Computed values

Crystal	Symmetry	Case	Functional	Remark	Result
Si	Fd-3m	ordered alloy with O on 1 of 16 Si sites, neutral Si15O cell of symmetry Imm2, in shear on (111) along [11-2], other stresses relaxed	PBEsol	the cell distorts with no load, and only one orientation of that was followed	true shear stress at a shear strain of 21% 5.33 GPa; true shear stress at a shear strain of 24.5% 5.44 GPa; true shear stress at a shear strain of 28% 5.44 GPa
GaN	P63mc	wurtzite structure, in shear on (10-11) along [-12-10], other stresses relaxed	PBEsol	-	true shear stress at a shear strain of 1.4% 1.45 GPa; true shear stress at a shear strain of 3.5% 3.61 GPa; true shear stress at a shear strain of 7% 7.11 GPa; true shear stress at a shear strain of 10.5% 10.4 GPa; true shear stress at a shear strain of 14% 13.4 GPa; true shear stress at a shear strain of 17.5% 16.1 GPa
AlN	P63mc	ordered alloy with Mg on 1 of 8 Al sites, wurtzite structure, neutral Al7MgN8 cell of symmetry P3m1, in shear on (10-10) along [-12-10], other stresses relaxed	PBEsol	-	true shear stress at a shear strain of 1.4% 1.06 GPa; true shear stress at a shear strain of 3.5% 2.73 GPa; true shear stress at a shear strain of 7% 5.68 GPa; true shear stress at a shear strain of 10.5% 8.43 GPa; true shear stress at a shear strain of 14% 10.6 GPa; true shear stress at a shear strain of 17.5% 11.9 GPa